r2SCAN+rVV10 predicts that S at the Br position in TlCsBr₂ (R3̄m, rhombohedral) (1-in-14 replacement) has a substitution energy E_sub of 2.8 eV.

MACE-MPA-0 (machine-learned potential) predicts that Al at the Ga position (site 1 of 6) in Ga₆InP₇ (R3m, rhombohedral) (1-in-18 replacement) has a substitution energy E_sub of -0.4 eV.